DFT results

[TM] AlInAu2S2Se2 [No. 1]: hole conductivity effective mass (directional harmonic mean) = 1.189 m_0